Pt2AsP3 (P21) was studied in r²SCAN, where its ΔH$_{f}$ equals -0.7 eV per atom.
K$_{2}$MgGeS$_{4}$ (Fddd) was studied in r2SCAN+rVV10, where its ΔH$_{f}$ equals -1.2 eV per atom.
Within r²SCAN, Cu$_{11}$Au$_{7}$Si$_{2}$ (P1) is found to have a ΔH$_{f}$ of 0.0 eV per atom.
Zn$_{2}$GeSiP$_{4}$ (I-4) was studied in r²SCAN, where its ΔH$_{f}$ equals -0.3 eV per atom.